First-principles data

Formula & Symmetry & Case & Theory & Remark & Result \\
\hline
rhombohedral ZnInGaO4 & R3m & Ba_In center, ordered structure, charge state -1, phonon-carrier scattering neglected, defect concentration 1×10²⁰ cm⁻³, directionally averaged & r2SCAN + T-matrix and Boltzmann transport & this method missed its lab check on dopants that give free carriers; the real, disordered material conducts heat much less well & lattice thermal conductivity κL at 300 K in the mass-only approximation for defect scattering 23.7 W/mK \\
α-Al2O3 & - & F_i center, 1E20 defects/cc, defect charge +1, free-carrier scattering off & r2SCAN + T-matrix and Boltzmann transport & this method missed its lab check on dopants that give free carriers; the defect's scattering is probably a little low; may not be converged in the phonon mesh & in-plane (⊥ c) lattice thermal conductivity at 300 K 28.9 W/mK; lattice thermal conductivity along the c axis at 300 K 31.2 W/mK \\
wurtzite GaN & P6_3mc & W_Ga center, q = +1, S = 2/2, n_def = 1×10²⁰ cm⁻³, without phonon–carrier scattering, orientational average & r2SCAN + T-matrix and Boltzmann transport & this method missed its lab check on dopants that give free carriers; leaves out scattering by the defect's spin or reorientation & lattice thermal conductivity κL at 300 K in the mass-only approximation for defect scattering 115 W/mK \\
w-AlN & - & Cr_Al center, charge state 0, 3 unpaired spins, defect concentration 1e20 cm⁻³, isotropic average & HSE06 (partly with r2SCAN force constants) + T-matrix and Boltzmann transport & the same calculation in r2SCAN missed its lab check; leaves out scattering by the defect's spin or reorientation; from a small supercell, whose images affect the defect strongly; the force constants are rough & lattice thermal conductivity at 300 K with a boundary scattering length of 20 nm 29.4 W/mK; lattice thermal conductivity at 300 K with a boundary scattering length of 100 nm 60.0 W/mK; lattice thermal conductivity at 300 K with a boundary scattering length of 1000 nm 93.1 W/mK \\